According to rev-vdW-DF2, the band of the O-H stretch of hydrogen-bonded OH bonded to Hf and Si (one mode per cell) at the reacting site after the step O-HfCl3* + H2 → O-HfHCl2* + HCl (earlier: HfCl4 binds at O-H and loses Cl as HCl) on α-cristobalite SiO2(101) surface with 4.9 single silanol groups per nm² (A_cell = 1.6 nm²) (remark: the product may have lower forms) has a mean length of the stretching bonds of 0.989 Å.